We ran DFT (LDA) on NaSr2LaS4 (space group No. 10) and found that its hole mass (harmonic mean over directions) is 0.861 m_e.
When Zn6Se5O (space group P31m) is calculated with DFT-r2SCAN, the hole mass (harmonic mean over directions) is 0.328 m_e, the highest zone-centre vibration of the computed cell is 433.9 cm⁻¹ and the energy of mixing from ZnO and ZnSe in the P63mc structure is 55.07 meV/atom.